First-principles data

compound & symmetry & case & theory & remark & result \\
\hline
Lu2ScAlO6 & No. 148 & R-3-ordered, unlike-pair fraction 36% & MACE-MPA-0 (machine-learned potential) & - & average volume per atom 12 Å³ per atom \\
SrAlSi & No. 187 & - & PET-OMat-S (machine-learned potential) & without LO-TO splitting & top zone-centre optical mode 425 cm^-1 \\
Fe3NiB4 & No. 6 & under biaxial strain of +2.4% in the (010) plane, other dimensions fixed & optB88-vdW & - & magnetic moment per atom 0.3 μ_B/atom \\
BaMgF2Br2 & No. 8 & - & PET-MAD-S 1.6 (machine-learned potential) & - & shear modulus (VRH average) 16.44 GPa; aggregate Young's modulus Y (VRH) 43.05 GPa; ν_VRH 0.309; polycrystalline longitudinal sound velocity 3.754 km s⁻¹; vt (polycrystal) 1.973 km s⁻¹; Debye characteristic temperature from elastic data 229.2 K \\
SnGe2Si2 & R3m & -3.6% biaxial strain in the (0001) plane & PET-OMAD-S (machine-learned potential) & - & strain energy per atom 19.55 meV per atom; average in-plane stress (σxx + σyy)/2 (tensile > 0) -3.058 GPa \\
CdSnO2 & No. 11 & at a pressure of 8 GPa & r²SCAN & doubtful: the gap is so narrow that the bands may be inverted & harmonic average of the effective mass of holes over crystal directions 0.608 mₑ \\
O3-type NaCoO2 & - & +2.4% uniaxial deformation along [1-100], cell otherwise fixed & vdW-DF2 & - & strain energy per atom 5.106 meV per atom; uniaxial stress σ (positive in tension) 6.445 GPa \\
L12 ScGa3 & - & - & MACE-MPA-0 (machine-learned potential) & without LO-TO splitting & top zone-centre optical mode 240 cm^-1 \\